glassy InGaZnO4, O atom (bonded to 1 In, 2 Ga and 1 Zn at 1.86 to 2.22 Å), defect-free, quenched sample 3; HSE06 on r²SCAN geometries (remark: such values missed their lab check; a learned potential made the glass); ¹⁷O C_Q 1.97 MHz